Relaxed structures from a DFT study of interstitial H near the interface of SiO2 on Si(001)

They can include metastable forms and reference structures, such as a clean host or a free molecule. Learned potentials proposed many of the starting structures, and made any amorphous part.

A periodic cell (H7O86Si166, charge -1), relaxed in r2SCAN:
259
Lattice="12.1738 0 0 0 12.1738 0 -0.3008 0.1299 29.8115" pbc="T T T"
O 0.975 8.321 -0.002
O 5.978 6.065 0.101
Si 9.366 11.248 0.102
O 3.82 1.379 0.208
Si 2.47 8.945 0.404
Si 2.268 0.918 0.539
O 10.429 10.095 0.479
Si 4.486 5.55 0.634
Si 11.734 7.676 0.631
Si 7.123 10.559 0.628
Si 5.297 1.913 0.702
Si 11.917 3.904 0.735
Si 7.464 6.614 0.678
Si 9.568 3.283 0.896
O 9.876 0.314 0.992
Si 2.33 10.975 1.682
Si 3.525 7.334 1.826
Si 6.122 0.07 1.927
Si 7.21 8.584 1.937
Si 10.916 9.429 1.924
Si 1.124 2.426 1.951
Si 8.42 4.962 2.038
Si 12.108 5.865 1.982
Si 4.825 3.731 2.067
Si 9.668 1.389 2.215
Si 5.332 7.999 3.247
Si 0.524 10.406 3.169
Si 4.182 11.549 3.15
Si 2.927 3.13 3.319
Si 1.772 6.631 3.263
Si 9.05 9.083 3.333
Si 7.815 0.677 3.435
Si 11.589 1.768 3.447
Si 6.648 4.274 3.41
Si 10.257 5.545 3.39
Si 3.554 1.208 4.567
Si 6 6.167 4.648
Si 1.132 8.537 4.551
Si 4.757 9.791 4.636
Si 10.886 3.665 4.695
Si 2.373 4.906 4.727
Si 8.45 10.949 4.674
Si -0.041 12.098 4.727
Si 7.212 2.47 4.789
Si 9.66 7.332 4.766
Si 1.788 0.594 6.024
Si 5.341 1.82 6.025
Si 4.21 5.514 6.047
Si 11.53 7.955 6.029
Si 2.937 9.142 5.983
Si 6.602 10.353 6.017
Si 9.074 3.057 6.08
Si 0.53 4.29 6.053
Si 7.81 6.721 6.067
Si 10.269 11.542 6.053
Si 9.675 1.214 7.404
Si 1.152 2.438 7.377
Si 4.787 3.66 7.39
Si 8.441 4.885 7.418
Si -0.066 6.116 7.402
Si 3.574 7.337 7.39
Si 7.212 8.545 7.418
Si 10.886 9.741 7.427
Si 2.363 10.952 7.391
Si 5.992 12.178 7.384
Si 7.828 0.617 8.741
Si 11.502 1.838 8.751
Si 2.969 3.057 8.75
Si 6.615 4.248 8.765
Si 10.278 5.499 8.762
Si 1.76 6.704 8.761
Si 5.396 7.922 8.778
Si 9.051 9.127 8.784
Si 0.536 10.377 8.77
Si 4.18 11.557 8.757
Si 3.574 1.228 10.111
Si 7.241 2.433 10.127
Si 10.902 3.666 10.122
Si 2.379 4.872 10.126
Si 6.002 6.07 10.135
Si 9.646 7.285 10.146
Si 1.127 8.529 10.104
Si 4.792 9.752 10.129
Si 8.445 10.982 10.113
Si -0.071 12.21 10.131
Si 1.752 0.643 11.495
Si 5.406 1.823 11.473
Si 9.069 3.062 11.485
Si 0.572 4.246 11.49
Si 4.187 5.469 11.52
Si 7.823 6.658 11.518
Si 11.486 7.902 11.473
Si 2.953 9.121 11.453
Si 6.619 10.38 11.474
Si 10.267 11.608 11.478
Si -0.022 6.072 12.823
Si 3.548 7.32 12.845
Si 7.204 8.535 12.797
Si 10.837 9.744 12.784
Si 2.324 10.942 12.782
Si 9.693 1.269 12.867
Si 1.179 2.45 12.922
Si 4.813 3.62 12.873
Si 8.455 4.834 12.917
Si 6.024 12.201 12.86
Si 9.006 9.154 14.143
Si 0.505 10.28 14.114
Si 4.144 11.531 14.132
Si 7.86 0.686 14.227
Si 10.355 5.477 14.187
Si 1.766 6.68 14.245
Si 5.38 7.967 14.162
Si 11.516 1.835 14.277
Si 3.046 2.995 14.309
Si 6.595 4.204 14.294
Si 9.813 7.389 15.441
Si 6.016 6.165 15.489
Si 8.432 10.989 15.516
Si -0.146 12.043 15.497
Si 3.585 1.074 15.63
Si 10.934 3.693 15.643
Si 2.508 4.889 15.616
Si 1.01 8.485 15.562
Si 4.76 9.762 15.555
Si 7.179 2.379 15.775
Si 8 6.615 16.634
Si 1.763 0.076 16.813
Si 11.184 8.725 16.826
Si 2.797 9.328 16.809
Si 6.439 10.908 16.775
Si 8.915 3.564 16.914
Si 0.661 4.381 16.944
Si 10.187 11.686 16.908
Si 5.541 1.036 16.996
Si 4.333 5.57 17.008
H 9.771 0.954 17.094
O 8.309 5.081 17.128
O 2.325 10.802 17.347
O 0.35 5.843 17.596
H 4.821 4.351 17.724
O 7.851 7.651 17.896
O 1.277 0.795 18.194
O 1.034 3.404 18.207
O 3.075 8.414 18.165
O 6.831 10.163 18.203
O 11.318 8.013 18.362
O 9.274 3.192 18.472
O 10.29 11.323 18.517
Si 4.149 7.29 18.648
H 10.569 10.424 18.72
Si 11.678 6.507 18.8
Si 7.025 8.678 18.818
Si 1.581 2.13 19.032
O 10.347 5.62 19.031
O 5.546 8.048 18.999
Si 4.599 1.367 19.188
O 3.194 2.222 19.229
Si 9.704 4.26 19.616
O 4.316 12.049 19.814
O 0.423 6.483 20.124
O 3.702 6.706 20.126
O 5.6 2.167 20.191
O 7.849 8.834 20.205
O 0.791 2.013 20.446
O 10.82 3.533 20.506
O 8.428 4.692 20.485
H 2.114 11.033 20.578
O 6.07 5.74 20.804
Si 3.444 11.413 21.045
O 10.574 0.959 21.13
O 7.974 1.477 21.054
H 2.386 8.095 21.108
Si 11.542 2.266 21.169
O 8.736 11.162 21.171
Si 4.693 6.367 21.378
Si 6.537 2.049 21.499
Si 7.266 4.949 21.544
Si 8.113 9.718 21.534
Si 9.11 0.482 21.631
Si 0.539 7.006 21.637
O 4.178 10.114 21.678
O 1.724 8.092 21.807
O 6.726 3.532 22.123
O 11.312 7.691 22.053
O 3.326 0.362 22.212
O 5.04 7.714 22.195
O 4.002 5.248 22.315
O 6.699 9.845 22.297
O 9.158 9.028 22.541
O 5.847 1.094 22.628
O 0.778 5.717 22.596
Si 5.217 9.274 22.574
O 11.786 2.685 22.72
O 7.746 5.86 22.801
Si 4.325 1.147 23.203
O 3.876 2.693 23.18
O 9.94 4.574 23.197
Si 10.376 8.25 23.226
O 9.025 0.601 23.253
Si 3.865 4.245 23.573
Si 10.999 3.538 23.845
Si 8.944 5.66 23.868
Si 1.069 5.35 24.135
O 9.748 7.038 24.111
O 11.27 9.169 24.226
O 4.977 9.439 24.181
O 2.443 4.534 24.271
O 11.293 0.245 24.454
Si 9.851 0.962 24.581
O 4.244 0.458 24.678
O -0.103 4.383 24.713
O 5.035 4.517 24.67
O 10.126 2.543 24.771
O 1.143 6.709 24.994
O 1.694 11.996 24.963
O 4.797 7.059 25.124
O 8.394 5.114 25.278
Si 5.429 8.514 25.436
O 7.056 8.497 25.595
Si 0.215 12.166 25.601
Si 4.941 5.625 25.847
Si 11.171 9.389 25.835
Si 3.086 12.283 25.755
O 9.062 0.456 25.88
O 9.581 9.428 26.107
O -0.254 10.763 26.302
Si 1.118 7.39 26.456
O 2.26 8.537 26.495
O 0.312 1.326 26.561
O 11.863 8.146 26.63
Si 8.062 9.266 26.616
O 2.908 1.404 26.723
Si 7.743 5.079 26.746
O 6.274 5.751 26.74
O 3.312 11.017 26.731
O 3.674 5.253 26.759
O 7.45 10.758 26.803
O 4.818 8.983 26.867
O 7.446 3.558 27.189
Si 8.281 12.097 27.169
Si 3.325 9.488 27.251
Si 1.556 1.933 27.453
O 1.746 3.554 27.611
O 1.379 6.212 27.56
O 7.276 1.036 27.751
Si 2.471 5.013 27.799
O 8.723 5.878 27.765
O 8.153 8.472 28.021
O 9.325 11.719 28.346
Si 7.287 2.514 28.404
Si 8.732 7.157 28.794
O 3.025 9.381 28.84
O 1.275 1.211 28.879
H -0.159 4.27 29.136
O 5.896 2.602 29.244
H 6.034 10.47 29.197
O 8.566 2.797 29.343
O 3.152 5.168 29.265
O 10.265 7.43 29.318

A periodic cell (H7O86Si166, charge -1), relaxed in r2SCAN:
259
Lattice="12.1738 0 0 0 12.1738 0 -0.3008 0.1299 29.8115" pbc="T T T"
O 0.974 8.328 -0.002
O 5.989 6.058 0.114
Si 9.364 11.26 0.105
O 3.829 1.391 0.208
Si 2.472 8.945 0.397
Si 2.276 0.931 0.538
O 10.427 10.1 0.466
Si 11.73 7.685 0.628
Si 7.124 10.562 0.629
Si 5.304 1.928 0.702
Si 11.923 3.905 0.733
Si 4.499 5.548 0.654
Si 7.475 6.601 0.689
Si 9.576 3.284 0.899
O 9.884 0.311 1.009
Si 2.336 10.981 1.671
Si 3.529 7.339 1.825
Si 6.127 0.079 1.923
Si 7.216 8.583 1.933
Si 10.915 9.44 1.914
Si 1.129 2.43 1.954
Si 12.109 5.87 1.975
Si 4.832 3.731 2.084
Si 8.427 4.954 2.05
Si 9.673 1.394 2.223
Si 4.185 11.553 3.143
Si 5.338 8.001 3.243
Si 0.527 10.411 3.158
Si 2.929 3.13 3.325
Si 1.773 6.633 3.257
Si 9.054 9.088 3.328
Si 7.817 0.681 3.436
Si 6.655 4.271 3.422
Si 10.265 5.545 3.392
Si 11.596 1.771 3.451
Si 1.132 8.541 4.54
Si 3.555 1.206 4.567
Si 6.003 6.169 4.647
Si 4.76 9.794 4.628
Si 10.892 3.666 4.698
Si 2.371 4.909 4.726
Si 8.453 10.952 4.67
Si -0.036 12.097 4.724
Si 7.217 2.467 4.796
Si 9.665 7.336 4.759
Si 1.791 0.591 6.024
Si 5.343 1.817 6.024
Si 4.21 5.515 6.041
Si 11.534 7.957 6.022
Si 2.938 9.143 5.973
Si 6.605 10.352 6.009
Si 10.273 11.541 6.049
Si 9.081 3.054 6.081
Si 0.533 4.288 6.057
Si 7.815 6.722 6.06
Si 9.68 1.21 7.405
Si 1.154 2.433 7.378
Si 4.784 3.658 7.382
Si 8.444 4.885 7.411
Si -0.068 6.119 7.396
Si 3.57 7.338 7.378
Si 7.217 8.545 7.409
Si 10.89 9.74 7.422
Si 2.367 10.947 7.389
Si 5.994 12.173 7.379
Si 7.83 0.606 8.735
Si 2.97 3.053 8.748
Si 6.615 4.246 8.75
Si 11.505 1.831 8.755
Si 10.277 5.5 8.757
Si 1.759 6.705 8.752
Si 5.397 7.92 8.759
Si 9.055 9.123 8.775
Si 0.539 10.373 8.767
Si 4.185 11.554 8.754
Si 3.571 1.22 10.108
Si 7.228 2.424 10.106
Si 10.903 3.667 10.115
Si 2.375 4.873 10.114
Si 6 6.071 10.112
Si 9.644 7.284 10.143
Si 1.128 8.525 10.1
Si 4.805 9.744 10.116
Si 8.454 10.972 10.111
Si -0.069 12.2 10.135
Si 2.964 9.121 11.431
Si 1.752 0.638 11.5
Si 5.401 1.817 11.467
Si 9.056 3.05 11.451
Si 0.573 4.251 11.486
Si 4.19 5.471 11.496
Si 7.811 6.658 11.504
Si 11.485 7.896 11.472
Si 6.633 10.356 11.47
Si 10.272 11.588 11.485
Si 9.688 1.268 12.84
Si -0.023 6.075 12.827
Si 3.57 7.327 12.817
Si 7.215 8.521 12.819
Si 10.844 9.724 12.804
Si 2.337 10.928 12.773
Si 6.029 12.182 12.835
Si 1.172 2.454 12.919
Si 4.784 3.621 12.852
Si 8.423 4.813 12.871
Si 10.319 5.423 14.13
Si 0.525 10.275 14.114
Si 4.157 11.533 14.115
Si 7.863 0.672 14.193
Si 1.803 6.692 14.213
Si 5.373 7.976 14.177
Si 9.023 9.116 14.179
Si 11.486 1.869 14.259
Si 3.025 3.021 14.312
Si 6.566 4.202 14.26
Si 9.765 7.263 15.431
Si -0.11 12.094 15.429
Si 5.976 6.147 15.482
Si 8.436 11 15.506
Si 3.604 1.088 15.59
Si 2.451 4.91 15.622
Si 1.118 8.492 15.557
Si 4.771 9.795 15.574
Si 7.13 2.352 15.712
Si 10.902 3.706 15.652
Si 7.953 6.53 16.643
Si 1.768 0.168 16.765
Si 6.461 10.917 16.787
Si 10.43 11.078 16.769
Si 8.848 3.499 16.854
Si 0.529 4.668 16.94
Si 11.468 7.883 16.932
Si 2.814 9.42 16.859
O 10.959 9.567 16.891
Si 5.522 1.049 16.999
Si 4.28 5.59 16.991
O 8.213 4.99 17.156
O 0.126 6.208 17.192
O 2.282 10.894 17.375
H 4.765 4.388 17.736
O 7.849 7.583 17.897
O 1.242 1.077 18.015
H 10.247 11.756 18.083
O 3.093 8.493 18.206
O 6.877 10.131 18.187
O 0.973 3.727 18.258
O 9.143 2.965 18.386
O 11.048 7.852 18.537
Si 4.14 7.315 18.63
Si 7.04 8.641 18.802
Si 1.53 2.363 18.947
O 10.359 5.259 18.855
O 5.551 8.04 18.978
Si 4.529 1.456 19.174
O 3.156 2.375 19.181
Si 9.571 4.03 19.535
Si 10.897 6.63 19.555
O 4.188 12.142 19.776
O 3.715 6.685 20.101
O 5.581 2.174 20.193
O 7.841 8.786 20.198
O 0.728 2.083 20.343
O 0.148 6.328 20.292
O 8.31 4.594 20.358
O 10.585 3.342 20.551
H 9.888 6.982 20.559
H 2.124 10.953 20.648
O 6.052 5.732 20.828
H 2.462 7.742 20.923
O 10.602 0.828 21.141
O 7.98 1.459 21.073
O 8.698 11.136 21.093
Si 3.438 11.441 21.051
Si 11.507 2.19 21.151
Si 4.682 6.375 21.388
Si 6.529 2.033 21.497
Si 7.257 4.913 21.514
Si 8.161 9.67 21.511
Si 9.102 0.424 21.626
Si 0.599 6.904 21.725
O 1.865 7.899 21.666
O 4.319 10.22 21.658
O 6.72 3.511 22.136
O 3.289 0.39 22.218
O 5.019 7.746 22.166
O 11.56 7.758 22.331
O 3.989 5.275 22.353
O 9.298 9.036 22.449
O 6.793 9.755 22.359
O 5.829 1.071 22.614
Si 5.262 9.291 22.569
O 11.788 2.64 22.687
O 0.857 5.611 22.67
O 7.821 5.826 22.734
O 9.021 0.494 23.248
Si 4.311 1.153 23.203
O 3.899 2.711 23.19
O 10.044 4.632 23.208
Si 10.433 8.299 23.306
Si 3.893 4.257 23.607
Si 11.022 3.502 23.824
Si 8.985 5.677 23.848
O 9.717 7.089 24.128
Si 1.095 5.275 24.218
O 4.989 9.455 24.172
O 11.203 9.276 24.345
O 2.503 4.525 24.38
O 11.281 0.24 24.497
Si 9.824 0.93 24.57
O 4.226 0.461 24.676
O 10.066 2.523 24.687
O -0.054 4.253 24.748
O 5.077 4.53 24.689
O 1.672 12.001 24.995
O 1.075 6.65 25.06
O 4.827 7.073 25.111
O 8.406 5.117 25.246
Si 5.444 8.533 25.428
O 7.07 8.529 25.607
Si 0.203 12.192 25.649
Si 3.077 0.115 25.764
O 9.024 0.459 25.876
Si 4.972 5.65 25.856
Si 11.161 9.441 25.953
O 9.58 9.455 26.266
O -0.261 10.817 26.409
Si 1.116 7.395 26.49
O 2.27 8.533 26.465
O 0.311 1.377 26.57
O 2.912 1.412 26.731
Si 7.772 5.098 26.725
O 6.311 5.786 26.738
O 11.881 8.18 26.695
Si 8.035 9.283 26.678
O 3.311 11.02 26.734
O 3.713 5.3 26.79
O 7.418 10.774 26.849
O 4.821 8.99 26.859
O 7.466 3.584 27.188
Si 3.325 9.486 27.238
Si 8.258 12.117 27.18
Si 1.567 1.964 27.456
O 1.774 3.582 27.605
O 1.412 6.241 27.611
O 8.757 5.902 27.737
O 7.257 1.065 27.751
Si 2.503 5.036 27.817
O 8.078 8.464 28.071
Si 7.288 2.543 28.403
O 9.313 11.758 28.353
Si 8.727 7.154 28.8
O 3.017 9.367 28.826
O 1.281 1.242 28.882
H -0.15 4.262 29.134
O 5.899 2.638 29.249
H 6.028 10.478 29.203
O 8.57 2.804 29.346
O 3.173 5.152 29.289
O 10.26 7.45 29.312

A periodic cell (H7O86Si166, charge +1), relaxed in r2SCAN:
259
Lattice="12.1738 0 0 0 12.1738 0 -0.3008 0.1299 29.8115" pbc="T T T"
O 0.979 8.327 -0.002
O 5.985 6.072 0.098
Si 9.369 11.248 0.109
O 3.819 1.389 0.207
Si 2.473 8.95 0.406
Si 2.269 0.925 0.537
O 10.427 10.088 0.476
Si 4.497 5.553 0.635
Si 11.74 7.677 0.628
Si 7.124 10.566 0.626
Si 5.298 1.922 0.693
Si 11.918 3.909 0.728
Si 7.472 6.62 0.669
Si 9.57 3.285 0.886
O 9.888 0.306 1.007
Si 2.332 10.983 1.679
Si 3.529 7.339 1.823
Si 6.122 0.08 1.92
Si 1.125 2.436 1.947
Si 7.213 8.59 1.93
Si 10.918 9.431 1.92
Si 8.425 4.967 2.031
Si 12.113 5.868 1.98
Si 4.832 3.737 2.067
Si 9.67 1.396 2.212
Si 4.183 11.561 3.143
Si 5.335 8.009 3.239
Si 0.524 10.418 3.161
Si 2.928 3.142 3.312
Si 1.775 6.641 3.257
Si 9.05 9.093 3.328
Si 7.814 0.689 3.429
Si 11.59 1.784 3.445
Si 6.654 4.285 3.406
Si 10.258 5.556 3.383
Si 1.133 8.55 4.54
Si 3.554 1.221 4.559
Si 6.002 6.179 4.639
Si 4.76 9.805 4.626
Si 10.885 3.679 4.69
Si 2.373 4.918 4.721
Si 8.45 10.963 4.665
Si -0.041 12.111 4.72
Si 7.214 2.482 4.784
Si 9.661 7.344 4.757
Si 1.788 0.611 6.014
Si 5.34 1.835 6.017
Si 0.529 4.307 6.045
Si 4.21 5.53 6.037
Si 11.531 7.972 6.017
Si 2.938 9.158 5.97
Si 6.602 10.37 6.007
Si 10.268 11.558 6.044
Si 9.073 3.073 6.075
Si 7.809 6.736 6.056
Si 9.675 1.23 7.396
Si 1.151 2.455 7.367
Si 4.784 3.677 7.378
Si 8.436 4.903 7.409
Si -0.067 6.136 7.389
Si 3.574 7.355 7.376
Si 7.211 8.561 7.405
Si 10.886 9.757 7.415
Si 2.365 10.968 7.378
Si 5.992 12.195 7.375
Si 7.827 0.638 8.731
Si 11.501 1.858 8.74
Si 2.965 3.078 8.738
Si 10.276 5.522 8.746
Si 1.76 6.725 8.746
Si 4.179 11.576 8.746
Si 6.607 4.272 8.754
Si 5.395 7.941 8.765
Si 9.048 9.146 8.768
Si 0.537 10.396 8.755
Si -0.068 0.055 10.116
Si 3.57 1.248 10.094
Si 7.234 2.458 10.111
Si 10.902 3.692 10.104
Si 2.38 4.898 10.11
Si 5.993 6.094 10.127
Si 9.64 7.305 10.131
Si 1.131 8.55 10.089
Si 4.792 9.768 10.115
Si 8.439 10.997 10.099
Si 11.484 7.926 11.45
Si 2.955 9.139 11.441
Si 1.751 0.664 11.482
Si 5.397 1.848 11.455
Si 9.064 3.097 11.461
Si 0.574 4.271 11.47
Si 4.179 5.494 11.517
Si 7.817 6.681 11.506
Si 6.615 10.4 11.463
Si 10.263 11.629 11.453
Si 9.681 1.296 12.824
Si -0.026 6.101 12.799
Si 3.55 7.349 12.848
Si 7.183 8.549 12.79
Si 10.836 9.765 12.759
Si 2.345 10.965 12.767
Si 6.006 12.226 12.836
Si 1.189 2.482 12.9
Si 4.808 3.643 12.859
Si 8.44 4.857 12.908
Si 8.99 9.212 14.111
Si 0.502 10.334 14.079
Si 4.147 11.561 14.137
Si 7.839 0.75 14.176
Si 11.496 1.89 14.217
Si 10.364 5.483 14.16
Si 1.754 6.684 14.233
Si 5.376 7.985 14.184
Si 3.049 3.017 14.3
Si 6.582 4.228 14.289
Si 9.69 7.367 15.387
Si -0.097 12.143 15.432
Si 5.977 6.165 15.508
Si 1.124 8.554 15.53
Si 8.373 11.064 15.459
Si 3.6 1.107 15.635
Si 10.923 3.703 15.638
Si 2.512 4.904 15.619
Si 4.782 9.799 15.565
Si 7.154 2.398 15.762
Si 7.941 6.593 16.672
Si 11.271 8.459 16.703
Si 10.291 11.409 16.742
Si 1.778 0.129 16.812
Si 6.443 10.941 16.802
Si 8.894 3.559 16.899
Si 0.671 4.349 16.922
Si 2.853 9.393 16.857
Si 5.54 1.061 17.019
Si 4.309 5.584 17.043
O 8.32 5.079 17.168
O 10.743 9.893 17.274
O 2.302 10.845 17.365
O 0.312 5.836 17.573
H 4.788 4.361 17.755
O 7.889 7.651 17.92
H 10.069 12.241 17.952
O 1.24 0.847 18.173
O 1.028 3.449 18.247
O 3.082 8.452 18.194
O 6.887 10.17 18.201
O 9.258 3.107 18.437
O 11.323 7.844 18.412
Si 4.151 7.315 18.678
Si 7.044 8.685 18.83
Si 11.717 6.256 18.904
O 5.562 8.064 18.985
H 10.857 8.456 19.004
Si 1.579 2.149 19.053
O 10.335 5.5 19.079
Si 4.597 1.367 19.215
O 3.191 2.227 19.232
Si 9.642 4.129 19.637
O 4.302 12.042 19.806
O 5.613 2.151 20.206
O 0.458 6.369 20.186
O 3.704 6.737 20.151
O 7.892 8.822 20.202
O 8.359 4.609 20.449
O 0.789 2.003 20.459
O 10.769 3.435 20.519
H 2.119 11.016 20.59
O 6.048 5.714 20.81
O 10.589 0.889 21.137
O 7.996 1.488 21.08
O 8.724 11.161 21.116
Si 3.448 11.401 21.057
Si 11.543 2.207 21.206
H 2.451 7.971 21.156
Si 4.69 6.359 21.41
Si 6.541 2.03 21.527
Si 8.124 9.719 21.539
Si 7.24 4.918 21.553
Si 9.107 0.458 21.653
Si 0.554 6.971 21.699
O 4.197 10.103 21.671
O 1.723 8.073 21.78
O 11.317 7.694 22.004
O 3.333 0.356 22.212
O 6.706 3.514 22.156
O 5.055 7.709 22.205
O 3.972 5.251 22.332
O 6.711 9.831 22.29
O 9.2 9.056 22.523
O 5.855 1.056 22.633
Si 5.226 9.271 22.589
O 11.782 2.658 22.737
O 0.759 5.697 22.658
O 7.769 5.849 22.765
Si 4.331 1.133 23.215
O 3.904 2.685 23.163
O 9.952 4.56 23.188
Si 10.398 8.248 23.218
O 9.023 0.536 23.265
Si 3.861 4.228 23.589
Si 10.985 3.513 23.863
Si 8.952 5.649 23.856
O 9.761 7.028 24.072
Si 1.064 5.307 24.198
O 11.31 9.141 24.216
O 4.987 9.443 24.186
O 2.429 4.476 24.283
O 11.298 0.243 24.453
Si 9.844 0.931 24.595
O 4.247 0.451 24.685
O -0.121 4.343 24.747
O 5.029 4.518 24.675
O 10.082 2.521 24.755
O 1.152 6.67 25.038
O 1.699 11.995 24.96
O 4.804 7.059 25.117
O 8.389 5.122 25.263
Si 5.436 8.511 25.445
O 7.063 8.492 25.588
Si 0.221 12.164 25.603
Si 11.182 9.38 25.83
Si 3.086 12.278 25.765
O 9.062 0.433 25.89
Si 4.938 5.629 25.854
O 9.585 9.423 26.062
O -0.248 10.755 26.292
Si 1.121 7.382 26.49
O 2.262 8.529 26.506
O 0.313 1.325 26.558
O 11.862 8.137 26.633
Si 8.075 9.262 26.606
O 2.909 1.401 26.726
Si 7.745 5.075 26.741
O 6.276 5.748 26.74
O 3.312 11.009 26.732
O 3.662 5.269 26.755
O 7.454 10.746 26.807
O 4.822 8.978 26.872
O 7.454 3.551 27.174
Si 8.274 12.089 27.182
Si 3.329 9.483 27.258
Si 1.556 1.934 27.454
O 1.748 3.555 27.607
O 1.378 6.213 27.6
O 7.269 1.033 27.75
Si 2.474 5.011 27.812
O 8.731 5.872 27.755
O 8.183 8.468 28.006
Si 7.286 2.515 28.396
O 9.325 11.721 28.353
Si 8.746 7.151 28.785
O 3.033 9.382 28.847
O 1.272 1.215 28.88
H -0.154 4.279 29.131
O 5.894 2.612 29.236
H 6.037 10.478 29.194
O 8.565 2.798 29.337
O 3.169 5.154 29.27
O 10.277 7.42 29.315
